DFT results

With CCSD(T)//ωB97X-D3(BJ), we obtain for gaseous TiCl2(OH) (name: dichloro(hydroxo)titanium) (remark: not checked against measurements; a large triples correction) an ionization energy without geometry relaxation of 8.70 eV and an adiabatic ionization potential of 8.45 eV.
Calculations on an N atom (in C6H6N; bonded to H and C, and to Si of the surface) of the adsorbed product of the step OH* + aniline → NHPh* + H2O on amorphous SiO2 with a surface OH density of 4.1 nm⁻² (coverage = 0.69/nm2) with PBEsol ΔSCF on r2SCAN+rVV10 geometries (remark: not checked against measurements; one small patch, and a learned potential made the glass; the surface is metastable, as it has a lower form; the product may have lower forms) yield a N 1s XPS chemical shift vs. N bonded to 2 H and C in gas-phase aniline (C6H5NH2) of -0.69 eV.
With scalar-relativistic r2SCAN, we obtain for an isolated pair of neutral F and Os atoms (lowest electronic state found, classical scattering by the repulsive part of the potential, Os striking F at rest, by laboratory energy) (remark: not checked against measurements) a S_n(E = 1101 eV) of 536 eV Å², a S_n(E = 3304 eV) of 1000 eV Å², a S_n(E = 11013 eV) of 1800 eV Å² and a S_n(E = 33039 eV) of 2670 eV Å².
With HSE06+rVV10 on r2SCAN+rVV10 geometries, we obtain for Al on free-standing 1L h-BN with a single-ring hexavacancy (remark: the same calculation in r2SCAN+rVV10 missed its lab check) a binding strength at the deepest site, measured from the isolated atom (positive if bound) of 5.52 eV and a ΔE_min (ref. adatom on pristine sheet) of -5.20 eV.
Calculations on tetragonal HfO2:Ce (P42/nmc, Ce at 6.25% of cations) (+2% biaxial strain relative to the polar phase's (001) plane, lowest-energy orientation for this phase, one Hf30Ce2O64 SQS cell) with HSE06 on r2SCAN+rVV10 geometries (remark: the same calculation in r2SCAN+rVV10 missed its lab check; the tetragonal cell is distorted, and is tetragonal only on average) yield a relative energy with respect to the ferroelectric Pca2_1 film of -21.4 meV per formula unit.
Calculations on the reaction Ru(EtCp)(dmpd) → C14H19Ru* + H* (by C-H scission; Ru(EtCp)(dmpd) = (2,4-dimethylpentadienyl)(ethylcyclopentadienyl)ruthenium) on bare Cu(111) (0.88 nm² cell, gas at 10 Pa) with transition-state theory on rev-vdW-DF2//r2SCAN+rVV10 (remark: this method missed its lab check on sticking probabilities; assumes that the H is carried off; crowded by its periodic images) yield a log10 of net reaction events per site per second at 150 °C, disregarding competing reactions of -3.3, a log10 of net reaction events per site per second at 250 °C, disregarding competing reactions of -2.9, a log10 of net reaction events per site per second at 350 °C, disregarding competing reactions of -2.6 and a log10 of net reaction events per site per second at 450 °C, disregarding competing reactions of -2.3.
Calculations on the (Pt_Si–As_Si) defect complex in Si (charge 0, spin 1/2, about Cs symmetry, nucleus: Si with 4 Si at 2.35 to 2.39 Å, 3.79 Å from the atom with the most spin, mean of 2 alike) with HSE06 (remark: the isotropic part lacks core polarization) yield a ²⁹Si isotropic hyperfine coupling constant of -24.7 MHz and an anisotropic HF interaction constant b for ²⁹Si (defined by A∥ = a + 2b) of -2.82 MHz.
With r2SCAN+rVV10, we obtain for a surface O atom (bonded to H and 2 Zr, and to Hf of the adsorbate; 0.2 Å below the adsorbate-free surface's top heavy atom) beside the adsorbed product of the step O-HfCl3* + H2O → O-HfCl2(OH)* + HCl (earlier: HfCl4 binds at O-H and loses Cl as HCl) on hydroxylated monoclinic ZrO2(-111) surface (4.5 bridging OH/nm²) (coverage = 0.75/nm2) (remark: the product may have lower forms) a bond length d(O-H) of 0.97 Å, an O-Zr bond length (min) of 2.30 Å, a maximum O–Zr bond length of 2.43 Å and a bond length between surface O and adsorbate Hf of 2.24 Å.